SrCaAl2 [Amm2]; HSE06 hybrid DFT; formation energy: -0.20 eV per atom
Gd2BiO2 [I4/mmm], +1% uniaxial strain parallel to [001]; HSE12; lowest zone-center optical phonon frequency (negative if imaginary): 53.24 cm⁻¹
GeGa4STe6 [P-3m1]; rVV10; lowest zone-center optical phonon frequency (negative if imaginary): -167.0 cm⁻¹
Ca4AsPO [I4mm]; r2SCAN meta-GGA; computed band gap: 1.63 eV
TaPdGe [P-6m2]; DFT (PBEsol); bulk elastic modulus: 206 GPa
Lu2Ti2O7 [C2/m]; AM05; formation energy: -3.38 eV per atom
Ge2NiF6 [P-3]; PBEsol+DMFT; largest long-lived d-shell local moment in the paramagnetic state: 1.938 Bohr magnetons; max. instantaneous d moment: 1.954 Bohr magnetons
MnFeNi10 [C2/m]; HSEsol; volume: 10.8 Å³/atom
CaCuGe [P4/nmm]; HSE06 hybrid DFT; computed band gap: 0.00 eV
SnSe2 (tin diselenide) [I-42d], -4.5% uniaxial strain parallel to [110]; HSE06 hybrid DFT; computed lowest direct band-gap energy E_dir: 2.236 eV; strain energy: 2.237 meV per atom; uniaxial normal stress (compression negative): -0.487 GPa; vs measured: unstrained SnSe2 (CdI2 type (C6), P-3m1): smallest direct gap = 1.62 eV (direct transition, optical absorption)
PtS (platinum(II) sulfide) [P42/mmc], sheared by +2.25% between the [110] and [001] axes; PET-MAD-S 1.6 (machine-learned potential); strain energy: 0.721 meV per atom; τ: 0.559 GPa
antiperovskite La3InO, +2.25% uniaxial strain parallel to [110]; r2SCAN meta-GGA (remark: without LO-TO splitting); top zone-centre optical mode: 334 cm⁻¹
Ga2Sb2S3Te3 [R-3m]; optB88-vdW (remark: doubtful: it includes the strain energy of another functional's geometry); formation energy: -0.25 eV per atom
Ag [Fm-3m], +1.5% biaxial strain in the (110) plane; DFT (PBEsol); intrinsic resistivity at 300 K: 1.8 μΩ·cm; vs measured: unstrained Ag (Fm-3m): resistivity = 1.62 μΩ cm (bulk)
BaInAlTe4 [P4/nbm]; rev-vdW-DF2; volume: 37.0 Å³/atom
Ti2N2O [Cmc21]; OFR2; formation energy: -1.99 eV per atom